Computed values

the reaction Ru(cymene)(tmm)* → Ru(cyclo[C(CH(CH3)2)CHCHC(CH2)CHCH])(tmm)* + H* on Ru(0001) precovered with 3.8 NH per nm², 1.59 nm² cell, cymene: p-cymene, tmm: trimethylenemethane by r2SCAN+rVV10//rev-vdW-DF2 (remark: the same calculation in rev-vdW-DF2 missed its lab check on clean surfaces' barriers) => reaction barrier measured from the adsorbed reactant 0.27 eV, change in apparent activation energy relative to the clean surface, both measured from the gas phase 0.80 eV
reaction Ir(hfac)(CO)2* → Ir(hfac)(CO)* + CO* on Ir(111) precovered with 1.2 hfac per nm², 1.61 nm² cell, hfac: hexafluoroacetylacetonate by optB88-vdW//rev-vdW-DF2 (remark: the same calculation in rev-vdW-DF2 missed its lab check on clean surfaces' barriers) => reaction barrier measured from the adsorbed reactant 0.40 eV, E_TS relative to the gas-phase reactant -2.65 eV, change in apparent activation energy relative to the clean surface, both measured from the gas phase -0.10 eV
reaction Rh(Me-amd)(CO)2* → Rh(CH3NC(CH3)NCH2)(CO)2* + H* on Rh(111) precovered with 10.2 H per nm², 1.57 nm² cell, Me-amd: N,N'-dimethylacetamidinate by optB88-vdW//rev-vdW-DF2 (remark: the same calculation in rev-vdW-DF2 missed its lab check on clean surfaces' barriers; a ligand is bound by another atom than usual) => reaction barrier measured from the adsorbed reactant 0.77 eV
splitting of surface-bound (CH3)3CNH2 into surface-bound CH3C(CH2)(CH3)NH2 and one H adatom on Mo(110) with C6H5C2H5 preadsorbed at an areal density of 1.7 nm⁻², 1.75 nm² cell, PhEt: ethylbenzene by rev-vdW-DF2 (remark: this method missed its lab check on clean surfaces' barriers; the layer rearranges into a higher form than its reference, and a lower one may exist; the search may have missed a lower arrangement of the layer) => reaction barrier measured from the adsorbed reactant 0.87 eV